Simulation summary

* solid Sn(tBu)2(OAc)2, molecular crystal, sp. gr. P21/c, Z(primitive) = 4: rev-vdW-DF2 (remark: this method missed its lab check on differences between like compounds; probably too high, as the crystal has no thermal expansion or disorder) entropy change on sublimation at 298 K and 1 bar 235 J/(mol K)
* the sublimation K4(OSiMe3)4(s) → K4(OSiMe3)4(g), molecular crystal, space group F-43c, 2 formula units per primitive cell: rev-vdW-DF2 (remark: this method missed its lab check on differences between like compounds; probably too high, as the crystal has no thermal expansion or disorder) entropy change on sublimation at 298 K and 1 bar 321 J/(mol K)
* solid Cr(C10H15N)(CO)3 (C10H15N has SMILES CC(c1ccccc1)N(C)C), molecular P212121 phase with a 4-formula-unit primitive cell: rev-vdW-DF2 (remark: this method missed its lab check on differences between like compounds; probably too high, as the crystal has no thermal expansion or disorder) entropy change on sublimation at 298 K and 1 bar 227 J/(mol K)
* solid Ba(C5Me5)2(thf)2, molecular crystal, sp. gr. C2/c, Z(primitive) = 4: rev-vdW-DF2 (remark: this method missed its lab check on differences between like compounds; probably too high, as the crystal has no thermal expansion or disorder) entropy change on sublimation at 298 K and 1 bar 293 J/(mol K)
* formation of PtCCl₂O(g) from 1/2 Pt₂(CO)₂Cl₄(s), molecular crystal, sp. gr. P42/m, Z(primitive) = 2: rev-vdW-DF2 (remark: this method missed its lab check on differences between like compounds; probably too high, as the crystal has no thermal expansion or disorder) entropy change on sublimation at 298 K and 1 bar 198 J/(mol K)
* solid Ga(C8H14NO)(NMe2)2 (C8H14NO has SMILES CC([O-])=CC(C)=NC(C)C), molecular crystal, sp. gr. P21/c, Z(primitive) = 4: rev-vdW-DF2 (remark: this method missed its lab check on differences between like compounds; probably too high, as the crystal has no thermal expansion or disorder) entropy change on sublimation at 298 K and 1 bar 265 J/(mol K)